DFT results

* zinc tin oxide ZnSnO2 [P4mm]: PBE+D3(BJ) cell volume per atom 16.8 Å^3/atom
* intermetallic Ta2WCo9 [R3m], +1.5% strain applied along the [0001] axis: DFT-PBEsol cell volume per atom 11.5 Å^3/atom
* intermetallic MnFeCoIn [F-43m]: optB88-vdW cell volume per atom 13.5 Å^3/atom
* ordered Sn0.125Si0.875 [P3m1], +2% isotropic strain within the (0001) plane: PET-MAD-S 1.6 (machine-learned potential) cell volume per atom 22.5 Å^3/atom
* Mg5HgSTe2Se3 [Cm], +1.2% isotropic strain within the (100) plane: PET-MAD-S 1.6 (machine-learned potential) cell volume per atom 28.8 Å^3/atom
* chromium molybdenum oxide Cr3MoO12 [I4mm], at a pressure of 6 GPa: PET-OMat-S (machine-learned potential) cell volume per atom 12.8 Å^3/atom
* barium strontium chromium oxide Ba2SrCr2O7 [I4/mmm]: PBE+U cell volume per atom 13.8 Å^3/atom
* Zn2SnGeO6 [R3]: SevenNet-0 (machine-learned potential) cell volume per atom 10.8 Å^3/atom
* ordered ZnS0.5Se0.5 [R3m]: DFT-PBE cell volume per atom 21.8 Å^3/atom
* VNbO4 [P21], +1% uniaxial strain along [100]: DFT-PBEsol cell volume per atom 10.8 Å^3/atom
* ordered InP0.5As0.5 [P-4m2], +2.4% isotropic strain within the (001) plane: GFN1-xTB (tight binding) cell volume per atom 27.6 Å^3/atom
* strontium zirconium hafnium oxide Sr2ZrHfO6 [P4mm]: SevenNet-0 (machine-learned potential) cell volume per atom 14.6 Å^3/atom